Task: estimate the r²SCAN+rVV10 result for tetragonal (P42/nmc) HfO2:Sr with Sr at a cation-site fraction of 3.12% and compensating V_O at an O-site fraction of 1.56% (on a (111) polar-phase template at +3% epitaxial strain, in its own energetically favored orientation, one Hf31SrO63 quasirandom configuration) (remark: this method missed its lab check; the tetragonal cell is distorted, and is tetragonal only on average).
Answer: energy relative to the polar orthorhombic Pca2_1 film 14.8 meV per formula unit